DFT results

At the MACE-MPA-0 (machine-learned potential) level, rhombohedral GeTe (ε_biax = +0.8% in the (0001) plane) shows an E_strained − E_unstrained of 0.777 meV per atom and a mean in-plane normal stress in the tension-positive convention of 0.544 GPa.
According to DFT-PBEsol, antifluorite Li2Se (Fm-3m) (+1% biaxial strain in the (111) plane) has an E_strained − E_unstrained of 0.705 meV per atom and a mean in-plane normal stress in the tension-positive convention of 0.784 GPa.
According to DFT-PBE, GaAl₃N₄ (No. 121) (ε_biax = -3% in the (100) plane) has an E_strained − E_unstrained of 18.07 meV per atom and a mean in-plane normal stress in the tension-positive convention of -9.131 GPa.
According to PET-OMat-S (machine-learned potential), GaAlPSb (No. 25) (under uniaxial strain of -3.6% in the [010] direction) has an E_strained − E_unstrained of 10.59 meV per atom and a uniaxial normal stress (compression negative) of -3.699 GPa.
According to PET-MAD-S 1.6 (machine-learned potential), rock-salt LaS (No. 225) (ε_biax = +1% in the (001) plane) has an E_strained − E_unstrained of 3.264 meV per atom and a mean in-plane normal stress in the tension-positive convention of 2.015 GPa.
At the PET-MAD-S 1.6 (machine-learned potential) level, 1T-PdTe₂ (ε_biax = -1.2% in the (0001) plane) shows an E_strained − E_unstrained of 2.423 meV per atom and a mean in-plane normal stress in the tension-positive convention of -1.280 GPa.
According to PET-OMAD-S+D3(BJ) (machine-learned potential), antiperovskite Sr₃NSb (ε_biax = +1.6% in the (111) plane) has an E_strained − E_unstrained of 4.999 meV per atom and a mean in-plane normal stress in the tension-positive convention of 1.839 GPa.
At the SevenNet-l3i5 (machine-learned potential) level, ScAlN₂ (No. 156) (ε_biax = +2.4% in the (0001) plane) shows an E_strained − E_unstrained of 9.313 meV per atom and a mean in-plane normal stress in the tension-positive convention of 4.425 GPa.